According to r2SCAN, Ag2TiTeO6 in R3 has a mean Bader basin volume (Ag) of 18.1 Å³, a mean Bader basin volume (Ti) of 7.0 Å³, a mean Bader basin volume (Te) of 8.8 Å³ and a mean Bader basin volume (O) of 13.3 Å³. According to r2SCAN, Sr3NiIn3Ge2 in P-62m has a mean Bader basin volume (Sr) of 19.3 Å³, a mean Bader basin volume (Ni) of 21.3 Å³, a mean Bader basin volume (In) of 27.2 Å³ and a mean Bader basin volume (Ge) of 32.1 Å³. At the r2SCAN level, LuBiO3 in R3c shows a mean Bader basin volume (Lu) of 12.2 Å³, a mean Bader basin volume (Bi) of 19.9 Å³ and a mean Bader basin volume (O) of 14.7 Å³. At the r2SCAN level, Ca$_2$ZnIn$_2$ in C2/m, #12 shows a mean Bader basin volume (Ca) of 16.1 Å³, a mean Bader basin volume (Zn) of 24.9 Å³ and a mean Bader basin volume (In) of 38.1 Å³. According to r2SCAN, MgPd3Au2 in Cmmm has a mean Bader basin volume (Mg) of 5.4 Å³, a mean Bader basin volume (Pd) of 18.0 Å³ and a mean Bader basin volume (Au) of 18.2 Å³. According to r2SCAN+rVV10, C$_4$H$_{12}$F$_2$Ga$_2$N$_2$O$_8$P$_2$ in P$\bar{1}$, #2 has a mean Bader basin volume (N) of 9.8 Å³, a mean Bader basin volume (H) of 4.3 Å³, a mean Bader basin volume (Ga) of 7.7 Å³, a mean Bader basin volume (C) of 7.5 Å³, a mean Bader basin volume (P) of 2.7 Å³ and a mean Bader basin volume (O) of 14.6 Å³. According to r2SCAN+rVV10, La$_6$Sb$_3$AsP$_2$ in C2/m, #12 has a mean Bader basin volume (La) of 23.5 Å³, a mean Bader basin volume (Sb) of 43.0 Å³, a mean Bader basin volume (As) of 36.5 Å³ and a mean Bader basin volume (P) of 34.9 Å³. At the r2SCAN level, Ta$_4$GeC$_2$As in P$\bar{6}$m2, #187 shows a mean Bader basin volume (Ta) of 12.7 Å³, a mean Bader basin volume (Ge) of 19.5 Å³, a mean Bader basin volume (C) of 11.7 Å³ and a mean Bader basin volume (As) of 19.8 Å³.